* monoclinic ZrO2 [P21/c], C on O's site next to Sc on Zr's site, charge 0, spin 1/2, on the O site with 3 Zr at a mean 2.09 Å, about C1 symmetry, nucleus: Zr with 6 O at 2.11 to 2.29 Å and 1 C at 2.22 Å, 2.22 Å from the atom with the most spin: r2SCAN on HSE06 geometries (remark: this charge is never the stable one; the isotropic part lacks core polarization; in a test radical the isotropic part was over 25% off the all-electron value) axial hyperfine parameter b of ⁹¹Zr (defined by A∥ = a + 2b) -3.76 MHz